Computed values

When an Al atom (bonded to 4 Ta of the surface) of reacted AlCl3 (split into Al (on Ta) and 3 × Cl (on Ta)) on bare Ta(110) (coverage 0.81 per nm²) is calculated with r2SCAN+rVV10 (remark: other products may be lower), the shortest Al–Ta bond length to the surface is 2.62 angstrom, the maximum bond length r_max(Al–Ta_surf) is 3.03 angstrom and the perpendicular height above the outermost heavy atom of the adsorbate-free substrate is 1.9 angstrom.